DFT results

The (10-10) surface plane of Y3PtPd2In3 [P-62m] (film thickness 13.1 Å) was studied in HSE12s (remark: doubtful), where its electronic density of states near the Fermi level (within about 0.2 eV) equals 0.556 states/eV per atom.

WIrRh [P21/m] was studied in MACE-MPA-0 (machine-learned potential), where its average volume per atom equals 14.7 A^3/atom.

A (110)-cut slab of ScAuAgGa (about 9 Å thick, with copper in place of the outermost silver) was studied in r2SCAN, where its electron work function equals 3.95 eV.

Within WC, RbLiSnBr5Cl [P1] (remark: doubtful: it includes the strain energy of another functional's geometry) is found to have a ΔE_mix vs. P312 RbLiSnCl6 and P312 RbLiSnBr6 of 0.005 meV/atom.

Within HSEsol, the (110) surface plane of ScZrRh2 [Fm-3m] (film thickness 11.4 Å) is found to have a calculated E_g of 0.00 eV.

Mn4FeNi3Ge4 [Imm2] was studied in HSE06 (remark: doubtful: it includes the strain energy of another functional's geometry), where its heat of formation equals -0.13 eV atom⁻¹.

Within PBEsol, Li2ZnSi [F-43m] is found to have a bulk modulus of 62 GPa.

Within r2SCAN+D3(BJ), a 2D form of Ga2SeS [Pm] (1 monolayer) is found to have an ionization energy of 6.23 eV.

Within r2SCAN+SOC, an Ir-on-Pd substitution (IrPd) in L12 Pd3Sn [Pm-3m] (1/24 substitution) (remark: doubtful: it includes the strain energy of another functional's geometry) is found to have a substitution energy of 1.19 eV.

Sc6PtCu5 [Cmmm] was studied in PET-OMat-S (machine-learned potential), where its Voigt–Reuss–Hill shear modulus equals 37.03 GPa, its VRH Young's modulus equals 97.95 GPa, its ν_H equals 0.323, its speed of sound (longitudinal, polycrystalline) equals 4.756 km s⁻¹, its S-wave velocity of the polycrystalline material equals 2.434 km s⁻¹ and its Debye temperature from elastic constants equals 313.7 K.

Within BEEF-vdW, the (010) surface plane of La6NO5 [C2/m] (film thickness 5.4 Å) is found to have an electronic density of states near the Fermi level (within about 0.2 eV) of 0.915 states/eV per atom.

The (010) surface of BaCaC2O6 [P21/m] (10.4 Å film) was studied in r2SCAN, where its EA equals 1.55 eV.

Within TASK, a S-on-F substitution (SF) in SrPO3F [P21/c] (1/4 substitution) is found to have a total spin moment m_s of the cell of 1 μB and a largest on-site spin moment of 0.517 μB.

Within r2SCAN, a neutral H interstitial in HfWMo2Si8 [Cmmm] (24-atom cell) is found to have an electronic density of states near the Fermi level (within about 0.4 eV) of 0.193 states/eV per atom.

Within PET-OMat-S (machine-learned potential), Sr2ZnAl3 [Cm] is found to have a heat of formation of -0.27 eV atom⁻¹.

The (100) surface plane of Zr2AuAl2 [P4/mbm] (film thickness 13.1 Å) was studied in r2SCAN, where its electronic density of states near the Fermi level (within about 0.2 eV) equals 0.476 states/eV per atom.